Calculated properties

G0W0@ωB97X-D3(BJ)//ωB97X-D3(BJ) run on gaseous SiMe3(NH2), name: aminotrimethylsilane (remark: not checked against measurements) finished: binding energy of occupied level 11 counted down from the HOMO, degenerate levels counted once = 22.0 eV, binding energy of occupied level 12 counted down from the HOMO, degenerate levels counted once = 22.8 eV, binding energy of occupied level 13 counted down from the HOMO, degenerate levels counted once = 26.5 eV